| Crystal | Case | Functional | Remark | Result |
|---|---|---|---|---|
| intragranular diffusion of Al in bulk Cu | - | rev-vdW-DF2 | the same calculation in r2SCAN missed its lab check | substitutional Al energy relative to the most stable Al site there 0.00 eV; energy of substitutional Al paired with an Cu-site vacancy, relative to the lowest-energy Al state there 1.07 eV |
| interfacial diffusion of Al at the Ru(0001)/TiN(111) coincidence interface with Ti-terminated TiN | matched at 16:13 surface cells, rotated by 13.9°, TiN strained by 0.3% and 0.3% | DFT (r2SCAN) | this method missed its lab check; an idealized interface | substitutional Al energy relative to the most stable Al site there 0.00 eV; energy of substitutional Al paired with an Ru-site vacancy, relative to the lowest-energy Al state there 1.58 eV |
| Al diffusion along the Σ5 (001) twist grain boundary in bcc Mo | - | DFT-PBEsol | the same calculation in r2SCAN missed its lab check | substitutional Al energy relative to the most stable Al site there 0.00 eV; energy of substitutional Al paired with an Mo-site vacancy, relative to the lowest-energy Al state there 1.48 eV; energy of interstitial or interstitialcy Al above the most favourable Al configuration there 1.47 eV |
| Al diffusion along the (11-22)[1-100] symmetric tilt grain boundary in hcp Ru | - | DFT-PBEsol | the same calculation in r2SCAN missed its lab check | substitutional Al energy relative to the most stable Al site there 0.00 eV; energy of substitutional Al paired with an Ru-site vacancy, relative to the lowest-energy Al state there 2.31 eV |